DFT results

NiAs-type palladium monotelluride | PET-OMat-S (machine-learned potential) (remark: without LO-TO splitting) | maximum zone-center phonon frequency (no LO-TO splitting) 168 cm^-1